DFT results

| Compound | Theory | Result |
|---|---|---|
| −0.4% strained Pt(111) | RPBE with the computational hydrogen electrode | overpotential for the oxygen reduction reaction 0.511 V; hydrogen overpotential 0.16 V |
| surface layer of Ir3Au on the (0001) face of ruthenium | RPBE with the computational hydrogen electrode | overpotential for the oxygen reduction reaction 0.945 V |
| +2% strained Rh(111) | RPBE with the computational hydrogen electrode | overpotential for the oxygen reduction reaction 1.17 V |